First-principles data

| crystal | space group | method | cell volume per atom [Å^3/atom] |
|---|---|---|---|
| Mg3 Te7 Zn4 | R3m | r²SCAN | 30.7 |
| ZrNb2Si2 | P4/mbm | BEEF-vdW | 16.8 |